Crystal, Space group, Case, Theory, Remark, Result
N on O's site in amorphous Ga-Zn oxide (Ga:Zn = 1:2), -, "at an O site originally bonded to Ga at 1.85 Å, Zn at 1.97 Å, Zn at 2.02 Å, Zn at 2.12 Å, Fermi level at the conduction band minimum, against ½N2 and ½O2", HSE, "a learned potential made the glass; not checked against measurements, and a related check on crystals missed; one site in one model", energy required to form the defect in charge state +1 6.35 eV; energy required to form the defect in charge state -1 4.02 eV
wurtzite ZnO, P6₃mc, "Ga–Na defect pair (GaZn–NaZn), defect charge of 0", r²SCAN, such values missed their lab check, "initial-state ΔEB(O 1s) w.r.t. perfect crystal (one atom at r = 3.6 Å from defect center, higher-valued of 2 site types at this r) 0.03 eV"
SiH3 adsorbed on Rh(111) precovered with 7.0 Cl per nm², -, 1.01 nm² cell, rev-vdW-DF2, an adsorbed state may be short-lived, "shortest Si-Rh distance (adsorbate Si, surface Rh) 2.29 Å; shortest H-Rh distance (adsorbate H, surface Rh) 1.63 Å; longest Si-H bond length in the adsorbate 1.84 Å"
dissociation of adsorbed CH₃F into adsorbed CH₃ and adsorbed F on the Ru/Si-terminated (110) surface of CsCl-type RuSi, -, -, optB88-vdW//rev-vdW-DF2, not checked against measurements, reaction energy at infinite separation of the adsorbed species -1.20 eV
gas-phase fragmentation of the CoF₂Cl⁻ anion to CoFCl⁻ and atomic fluorine, -, -, ωB97M-V//ωB97X-D3(BJ), not checked against measurements, dissociation energy at 0 K 4.70 eV
germanium vacancy close to the interface between SiO₂ and Si₀.₇₅Ge₀.₂₅(001) strained to the Si lattice constant, -, "2.1 Å from interface 1 on the Si₀.₇₅Ge₀.₂₅ side, at a site with 1 Ge and 3 Si nearest neighbours", r²SCAN, one site in one model; one charge is only metastable; not converged with the cell's size; the same calculation in HSE06 missed its lab check, (+2/+1) charge transition level above the VBM of Si₀.₇₅Ge₀.₂₅ -0.45 eV
Dy₂O₃, Ia3̄, interstitial Cu atom (Cuᵢ), r2SCAN with HSE06 band edges, a lower state may be missing; the carriers may be the host's own; such peaks were too low in GaN, emission peak energy for radiative electron capture in charge state +2 2.66 eV
OH⁻-mediated Si–N bond breaking in the Si(NH₂)₂(OH)-NH₂ cluster model of silicon nitride in water, -, "associative attack at 1 molar etchant, with 3 more water molecules included explicitly", PBE0-D3(BJ)/SMD//B3LYP-D4, this method missed its lab check, "reactant-complex free energy at 25 °C, referenced to the free reactants 2.5 kJ mol⁻¹; free energy of TS1 (Si–O formation with H transfer) relative to the isolated reactants at 25 °C 66.7 kJ mol⁻¹; relative Gibbs energy of intermediate 1 (adduct, 25 °C, separated reactants = 0) 32.8 kJ mol⁻¹; TS2 free energy referenced to the free reactants (H-transfer step, T = 25 °C) 38.4 kJ mol⁻¹; Gibbs free energy of the second intermediate (adduct) relative to the separated reactants at 25 °C 18.2 kJ mol⁻¹; free energy at 25 °C of the third activated complex (cleavage of the Si-N bond) with the separated reactants taken as zero 20.7 kJ mol⁻¹"